First-principles data

When the ligand transfer F* + Ga(CH3)3 → CH3* + GaF(CH3)2, which hands CH3 to a top Si atom (originally bonded to 3 O and 1 F) on amorphous-phase SiO<sub>2</sub>, θ(F) = 4.1 nm⁻² (1.45 nm² surface cell) is calculated with transition-state theory on ωB97M-V//r²SCAN+rVV10 with a CCSD(T) cluster correction (remark: r2SCAN+rVV10 missed its lab check on barriers; one patch of a glass that a learned potential made; the surface is metastable, as it has a lower form), the log10 of the rate of passing over the activation barrier in s⁻¹ per available site, gas reactant at 1 Torr, 150 °C is -13.1, the log10 of the rate of passing over the activation barrier in s⁻¹ per available site, gas reactant at 1 Torr, 250 °C is -10.8, the log10 of the rate of passing over the activation barrier in s⁻¹ per available site, gas reactant at 1 Torr, 350 °C is -9.2, the log10 of the unimolecular rate constant in s⁻¹ at 150 °C, adsorbed state to transition state is -8.0, the log10 of the unimolecular rate constant in s⁻¹ at 250 °C, adsorbed state to transition state is -4.5 and the log10 of the unimolecular rate constant in s⁻¹ at 350 °C, adsorbed state to transition state is -2.1.